{"compound": "Al6Si5", "space_group": "No. 167", "system": "same cell size and shape as Al6Ge5", "method": "LMBJ", "hole mass (harmonic mean over directions) [m_e]": 0.389}